DFT results

Q: What does r2SCAN+rVV10 give for a loss peak (mostly the O-H stretch of weakly hydrogen-bonded OH bonded to Si; the higher in wavenumber of 2 such) in the infrared difference spectrum (after less before, reacting groups only, field normal to the surface, 20 cm-1 line width) of the step O-H* + Si(nPr)Cl3 → O-Si(nPr)Cl2* + HCl on SiO₂(101) (α-cristobalite, 4.9 single silanols/nm²) (supercell cross-section 1.6 nm²) (remark: not checked against measurements; the product may have lower forms)?
A: The infrared intensity lost (per cell, as that of one line of the same height) is 6.0 km/mol.